Simulation summary

Within ωB97M-V//ωB97X-D3(BJ), gaseous Si(OMe)4 (name: tetramethoxysilane) (remark: not checked against measurements) is found to have an IE_v of 10.44 eV and a first adiabatic ionization energy of 9.63 eV.